DFT results

| formula | space group | system | method | remark | result |
|---|---|---|---|---|---|
| amorphous TiO2 with 4.1 OH per nm², carrying the product of O-H* + Ru(tmm)(CO)3 → O-Ru(CO)3(tmm·H)* | - | reaction Ru(CO)3(tmm·H)* + H2 → RuH(CO)3(tmm·H)* + H* (with that H on an atom that held the fragment, and then RuC7H8O3 leaves to the gas), 1.46 nm² cell, gas at 10 Pa | transition-state theory on HSE06-D3(BJ)//r2SCAN+rVV10 | not checked against measurements; a lower path may exist; one patch of a glass that a learned potential made | Arrhenius activation energy of the reaction from the adsorbed state (250 °C) 1.18 eV; log10 of the rate constant of the reaction from the adsorbed state in s⁻¹ (250 °C) 0.7; log10 of the reverse rate constant in s⁻¹ (250 °C) -2.0; log10 of the reaction probability per collision (250 °C) -13.1 |
| amorphous SiO2 with 4.1 Si-CH3 per nm² | - | F atom (bonded to Hf; F-Hf 1.90 Å; one of 2 alike) of intact adsorbed HfF4, coverage 0.69 per nm² | HSE06 ΔSCF on r2SCAN+rVV10 geometries | its lab check passed, but had no case like this; one small patch, and a learned potential made the glass | core-level F 1s binding energy (from the vacuum level of the adsorbate-free surface, calibrated to one measured line) 689.78 eV |
| monoclinic Ga2O3 | - | Se_O defect, minimum-energy configuration at every charge state | DFT-HSE06 | not checked against measurements | lowest principal value of the elastic dipole (positive if it expands the crystal) (charge +2, Fermi level at the valence band top) 6.3 eV; middle principal value of the elastic dipole (positive if it expands the crystal) (charge +2, Fermi level at the valence band top) 18.6 eV; highest principal value of the elastic dipole (positive if it expands the crystal) (charge +2, Fermi level at the valence band top) 25.0 eV |
| gas-phase dissociative electron attachment e⁻ + InMe(SH) → In(SH)⁻ + CH3 | - | - | r2SCAN-D4//ωB97X-D3(BJ) | not checked against measurements | thermochemical threshold energy at 0 K 0.23 eV |
| substitutional F at a top-layer Ni site of the Ni-terminated δ-Ni2Si(100) surface | - | axis convention b < a < c, F relaxes away from the substitutional site | RPBE on rescaled rev-vdW-DF2 geometries | the same calculation in rev-vdW-DF2 missed its lab check on pure metals; the clean slab may be magnetic | substitution energy (F taken from gaseous HF minus ½ H2, Ni returned to ferromagnetic solid Ni) -0.53 eV |
| gaseous SnClBr | - | name: bromochlorotin | ωB97X-D3(BJ) | - | Sn-Cl distance 2.350 Å; Sn-Br distance 2.489 Å; Br-Sn-Cl angle 98 degrees |
| amorphous indium-gallium oxide (1:1 In:Ga) | - | Ga atom (bonded to 4 O; 3.85 Å from the defect) at interstitial H (charge -1; as H on metal; nearest metals Ga at 1.8 Å, In at 2.0 Å, In at 2.7 Å, In at 3.1 Å and In at 3.4 Å) | DFT-r2SCAN | not checked against measurements; a learned potential made the glass; usually not the lowest form at this charge; includes a lasting rearrangement of the glass; without the cell's charged background, about 0.2 eV higher per unit of positive charge; with the core hole its sign may differ | initial-state Ga 1s binding-energy shift (relative to its element's mean in the defect-free film) 0.03 eV; initial-state Ga 1s binding-energy shift (relative to the same atom without the defect) 0.04 eV |
| gaseous Nb(OMe) | - | name: methoxoniobium | ωB97M-V without VV10//ωB97X-D3(BJ) | not checked against measurements | mean static electronic polarizability 15.7 Å³ |
| Y-doped polar orthorhombic ZrO2 (Pca2₁) with Y on 6.25% of cation sites and charge-compensating vacancies on 1.56% of O sites | - | biaxially strained (-3%) (111) film, single Zr30Y2O63 SQS, coherent polarization reversal by exchange of the polar and nonpolar spacer layers | r2SCAN+rVV10 | not checked against measurements | switching barrier 28.5 meV per formula unit; energy of the reversed state relative to the start, with the dopants left in place 20.1 meV per formula unit; spontaneous polarization (half the charge switched along c) 53.0 μC/cm²; spontaneous polarization (normal to the film) 32.0 μC/cm² |
| bond-breaking step Si2H6* → SiH3SiH2* + H* on chlorine-precovered rhodium (111), 4.0 Cl nm⁻² | - | surface cell area 1.01 nm² | rev-vdW-DF2 | this method missed its lab check on clean surfaces' barriers; a bond is so stretched that an adsorbate may be little more than its pieces; an adsorbed state may be short-lived; the saddle is mainly another motion than the bond's breaking | reverse activation barrier from the separately adsorbed products 3.23 eV |
| Nb(110) + 0.8 F nm⁻² (terrace) | - | etch step *NbO + *F → NbOF(g) (the Nb is an adatom, and takes F from the terrace), 1.23 nm² surface cell | r2SCAN+rVV10 | not checked against measurements; the open-shell product is less sure | reaction energy (to the separated products) 5.44 eV; desorption energy of the gaseous product 5.17 eV; desorption energy of the gaseous product (from its lowest adsorbed form found) 5.59 eV |
| low-density a-InGaZnO4 (ρ = 4.75 g/cm³) | - | Zn atom (bonded to 5 O; 3.52 Å from the defect) at interstitial H (charge -1; as H on metal; nearest metals Ga at 1.6 Å, Ga at 3.3 Å, Zn at 3.5 Å, Zn at 3.5 Å and Ga at 3.6 Å) | LAK on r2SCAN geometries | such values missed their lab check; a learned potential made the glass; usually not the lowest form at this charge; includes a lasting rearrangement of the glass | quadrupole coupling C_Q of ⁶⁷Zn 17.1 MHz |
| IrCuB | Fdd2 | r2SCAN structure, axes c < a < b | r2SCAN + Boltzmann transport with a constant mean free path | this method missed its lab check; the bands' parts of the mean Hall coefficient nearly cancel, so unequal scattering could change even its sign | apparent carrier density from the size of the mean Hall coefficient at 295 K 2.40 ×10²² cm⁻³; Hall mobility at 295 K per nm of mean free path 0.687 cm²/(V s) |
| reaction Co(tmeda)Cl2(g) + Si3H8(g) → CoSi2(s) + tmeda(g) + SiCl2(g) + 4 H2(g) | - | tmeda: tetramethylethylenediamine | ωB97M-V with measured sublimation enthalpies and rev-vdW-DF2's formation energy of the solid | this method missed its lab check | reaction enthalpy at 298 K -0.85 eV |
| Au | No. 225 | substitutional Cd solute on the Au site at a coherent (111) twin boundary | r2SCAN (VASP) | not checked against measurements | segregation energy (on the site nearest the fault plane, negative if bound) -0.023 eV |
| ZrCl4 on clean Ni(111) | - | non-dissociative adsorption, θ = 1.20 nm⁻² | r2SCAN+rVV10 | - | shortest bond from adsorbate Zr to surface Ni 2.24 Å; shortest bond from adsorbate Cl to surface Ni 2.39 Å; largest change in Zr-Cl bond length on adsorption 0.229 Å |
| acetone adsorbed on W(110), with half a layer of O in threefold hollows (2×1) | - | non-dissociative adsorption, θ = 0.88 nm⁻² | rev-vdW-DF2 | not checked against measurements | adsorption energy (negative if bound) -1.10 eV |
| α-Al2O3 | R-3c | interstitial N, in its lowest form at each charge | DFT-r2SCAN | not checked against measurements | lowest principal value of the elastic dipole (positive if it expands the crystal) (charge -1, Fermi level at the valence band top) 8.0 eV; middle principal value of the elastic dipole (positive if it expands the crystal) (charge -1, Fermi level at the valence band top) 15.3 eV; highest principal value of the elastic dipole (positive if it expands the crystal) (charge -1, Fermi level at the valence band top) 24.1 eV |
| K2Ni12As7 | P-6 | r2SCAN structure | r2SCAN + Boltzmann transport with a constant mean free path | not checked against measurements | transverse orbital magnetoresistance Δρ/ρ (averaged over three axes, with field times mean free path at 100 T nm) 2.5 %; transverse orbital magnetoresistance Δρ/ρ (averaged over three axes, with field times mean free path at 1000 T nm) 78 %; longitudinal orbital magnetoresistance Δρ/ρ (averaged over three axes, with field times mean free path at 100 T nm) 1.3 %; longitudinal orbital magnetoresistance Δρ/ρ (averaged over three axes, with field times mean free path at 1000 T nm) 26 % |
| gas-phase dissociative ionization e⁻ + AlMeBr → AlBr + CH3⁺ + 2 e⁻ | - | - | CCSD(T)//ωB97X-D3(BJ) | not checked against measurements | thermochemical threshold energy at 0 K 11.24 eV |
| β-Si3N4 | No. 176 | Si_N–Vac_N pair, minimum-energy configuration at every charge state | DFT-HSE06 | its two charges lie on unlike sites or axes; not checked against measurements | transition level above the valence band top at a hydrostatic volume change of -1.5% (0/-2) 3.602 eV; transition level above the valence band top at a hydrostatic volume change of +1.5% (0/-2) 3.631 eV; transition level above the valence band top at -2% biaxial strain in the (001) plane (0/-2) 3.445 eV; transition level above the valence band top at +2% biaxial strain in the (001) plane (0/-2) 3.746 eV; transition level above the valence band top at -1% strain under uniaxial stress along [100] in the most favourable orientation (0/-2) 3.595 eV; transition level above the valence band top at +1% strain under uniaxial stress along [100] in the most favourable orientation (0/-2) 3.726 eV |
| sinoite (Si2ON2) | - | Sc_Si defect | r2SCAN with HSE06 band edges + a polaron self-interaction correction | this method missed its lab check on levels | zero phonon line (electron capture at charge 0) 5.23 eV; relaxation energy (electron capture at charge 0) 1.07 eV; mean phonon energy (electron capture at charge 0) 85 meV; lower bound on the Huang Rhys factor (electron capture at charge 0) 12.6; classical barrier to nonradiative capture (electron capture at charge 0) 4.02 eV; emission width at 300 K (electron capture at charge 0) 0.74 eV |
| Si on Hf's site near the interface of HfO2 on Si(001) | - | lower Si(001)/a-HfO2 interface (interface 2), 4.1 Å into the a-HfO2, site bonded to 7 O | DFT-HSE06 | one site in one model; shallow levels aren't counted | stable charge across the gap of Si 0.00 e |
| La/Ta co-doped tetragonal HfO2 (P42/nmc) with 12.5% La and 12.5% Ta on the cation sites | - | zero stress, one Hf24La4Ta4O64 special quasirandom structure (SQS) | r2SCAN+rVV10 | the tetragonal cell is distorted, and is tetragonal only on average | mean Born effective charge of La 4.28 e; mean Born effective charge of Hf 5.28 e; mean Born effective charge of Ta 6.03 e; mean Born effective charge of O -2.62 e |